rhombohedral Sn2NbS6 in R-3, two-dimensional structure, 2-layer slab / r2SCAN+D3(BJ) / density of states within about 0.2 eV of the Fermi level: 0.222 states/eV per atom
orthorhombic Ru2WTa3 in Imma, (001) surface plane, 13.4 Å thick layer / GGA-PBEsol / density of states within about 0.2 eV of the Fermi level: 0.684 states/eV per atom
monoclinic MoV2Te6 in C2/m / rVV10 / density of states within about 0.2 eV of the Fermi level: 0.447 states/eV per atom
tetragonal Fe2La3N3P2 in I4/mmm, (100) surface plane, 5.6 Å thick layer / GGA-PBEsol / density of states within about 0.2 eV of the Fermi level: 0.543 states/eV per atom / spin polarisation near the Fermi level: -40.30 % / largest spin moment on one atom: 1.632 μB